Calculated properties

| Formula | Space group | Theory | Remark | E$_{mix}$ (ref. Sr$_2$HfTiO$_6$ and Mg$_2$HfTiO$_6$, both P4mm) [meV atom⁻¹] |
|---|---|---|---|---|
| orthorhombic SrMgHfTiO$_6$ | Pmm2, #25 | SevenNet-l3i5 (machine-learned potential) | doubtful: the cell and its end members may not have kept one structure | -3.876 |